Calculated properties

With RPBE//rev-vdW-DF2, we obtain for SiBrCl<sub>3</sub>(ads) → SiBrCl<sub>2</sub>(ads) + Cl(ads) on Si-terminated Mo<sub>5</sub>Si<sub>3</sub>(110) an apparent activation barrier, referenced to the gas-phase reactant of 1.06 eV.
With r2SCAN+rVV10//rev-vdW-DF2, we obtain for the reaction CO2* → CO* + O* on Mo(110) precovered with 6.2 O per nm² (1.12 nm² cell) (remark: the same calculation in rev-vdW-DF2 missed its lab check on clean surfaces' barriers; the layer rearranges into a higher form than its reference, and a lower one may exist; any barrier to entering the layer is left out) an apparent activation barrier, referenced to the gas-phase reactant of -0.84 eV.
Calculations on the reaction NH3* → NH2* + H* on Ru(0001) precovered with 0.6 cymene per nm² (1.59 nm² cell, cymene: p-cymene) with optB88-vdW//rev-vdW-DF2 (remark: the same calculation in rev-vdW-DF2 missed its lab check on clean surfaces' barriers; any barrier to entering the layer is left out) yield an apparent activation barrier, referenced to the gas-phase reactant of 0.28 eV.
Calculations on the dissociation of adsorbed C<sub>2</sub>H<sub>2</sub> into 2 adsorbed CH on Rh(111) with 6.0 preadsorbed CO per nm² (periodic surface cell of 1.01 square nanometres) with RPBE//rev-vdW-DF2 (remark: any barrier to entering the layer is left out) yield an apparent activation barrier, referenced to the gas-phase reactant of -1.24 eV.
With rev-vdW-DF2, we obtain for the reaction C2H4* → CH2CH* + H* on Ir(111) precovered with 7.8 CH per nm² (1.03 nm² cell) (remark: this method missed its lab check on clean surfaces' barriers; any barrier to entering the layer is left out) an apparent activation barrier, referenced to the gas-phase reactant of -0.49 eV.
With rev-vdW-DF2, we obtain for the reaction AlH3(N(CH3)3)* → AlH3* + N(CH3)3* on Al/Sc-terminated Al3Sc(111) precovered with 10.3 Sc per nm² (periodic surface cell of 1.16 square nanometres) (remark: this method missed its lab check on clean surfaces' barriers; further bonds break past the saddle) an apparent activation barrier, referenced to the gas-phase reactant of -2.17 eV.
Calculations on WOI<sub>4</sub>* → WOI<sub>3</sub>* + I* on W(110) with RPBE//rev-vdW-DF2 (remark: a reactant or product has no intact minimum) yield an apparent activation barrier, referenced to the gas-phase reactant of -4.74 eV.
Calculations on the reaction Si2H6* → 2 SiH3* on Si-terminated tetragonal MoSi2(112) precovered with 7.3 O per nm² (periodic surface cell of 1.24 square nanometres) with optB88-vdW//rev-vdW-DF2 (remark: the same calculation in rev-vdW-DF2 missed its lab check on clean surfaces' barriers; the layer has a lower arrangement that the search missed; the surface itself rearranges; counts from the reactant's rearranged layer; may include a further rebuilding of the surface; any barrier to entering the layer is left out; DFT didn't follow the whole path) yield an apparent activation barrier, referenced to the gas-phase reactant of -0.05 eV.
With rev-vdW-DF2, we obtain for the reaction Ni(acac)2* → Ni(acac)* + acac* on Al/Ni-terminated NiAl(110) precovered with 2.4 CH3 per nm² (1.64 nm² cell, acac: acetylacetonate) (remark: this method missed its lab check on clean surfaces' barriers; any barrier to entering the layer is left out; only an estimate, as no saddle converged) an apparent activation barrier, referenced to the gas-phase reactant of -1.28 eV.
Calculations on the reaction AlH2(acac)* → AlH(acac)* + H* on Al/Ir-terminated IrAl(110) (acac: acetylacetonate) with r2SCAN+rVV10//rev-vdW-DF2 (remark: the same calculation in rev-vdW-DF2 missed its lab check) yield an apparent activation barrier, referenced to the gas-phase reactant of -4.13 eV.
With optB88-vdW//rev-vdW-DF2, we obtain for the reaction H2O* → OH* + H* on Si-terminated CoSi2(111) precovered with 5.4 SiCl per nm² (periodic surface cell of 1.12 square nanometres) (remark: the same calculation in rev-vdW-DF2 missed its lab check on clean surfaces' barriers; any barrier to entering the layer is left out) an apparent activation barrier, referenced to the gas-phase reactant of -0.04 eV.
With r2SCAN+rVV10//rev-vdW-DF2, we obtain for the splitting of surface-bound SiClI<sub>3</sub> into surface-bound SiI<sub>3</sub> and one chlorine adatom on the silicon/titanium-terminated (131) face of C54 TiSi<sub>2</sub> (a-axis shortest, c-axis longest) (remark: the same calculation in rev-vdW-DF2 missed its lab check; it probably has a faster way to split; only an estimate, as no saddle converged; a reactant or product has no intact minimum) an apparent activation barrier, referenced to the gas-phase reactant of -2.41 eV.
Calculations on SiI<sub>4</sub>(ads) → SiI<sub>3</sub>(ads) + I(ads) on Si-terminated NiSi<sub>2</sub>(111) with RPBE//rev-vdW-DF2 (remark: the top lies below the separated reactants or products) yield an apparent activation barrier, referenced to the gas-phase reactant of 0.36 eV.
With optB88-vdW//rev-vdW-DF2, we obtain for the reaction TiI4* → TiI3* + I* on Al-terminated γ-TiAl(110) (remark: the same calculation in rev-vdW-DF2 missed its lab check; DFT didn't follow the whole path) an apparent activation barrier, referenced to the gas-phase reactant of -0.95 eV.
With RPBE//rev-vdW-DF2, we obtain for the reaction C2H6* → C2H5* + H* on Si-terminated TiSi(210) (axes b < c < a) an apparent activation barrier, referenced to the gas-phase reactant of 1.46 eV.
Calculations on the reaction SiI3N(C(CH3)(NCH(CH3)2))(CH(CH3)2)* → iPr-amd* + SiI3* on Co/Si-terminated CoSi(100) (iPr-amd: N,N'-diisopropylacetamidinate) with rev-vdW-DF2 (remark: this method missed its lab check; only an estimate, as no saddle converged) yield an apparent activation barrier, referenced to the gas-phase reactant of -0.63 eV.
With optB88-vdW//rev-vdW-DF2, we obtain for the reaction RuO4* → RuO3* + O* on Al-terminated RuAl(100) precovered with 2.8 CH3 per nm² (1.07 nm² cell) (remark: the same calculation in rev-vdW-DF2 missed its lab check on clean surfaces' barriers; the barrier may be too high, as the path starts above the reactants' lowest state) an apparent activation barrier, referenced to the gas-phase reactant of -7.14 eV and a TS energy shift, covered minus clean surface, gas-referenced of 0.44 eV.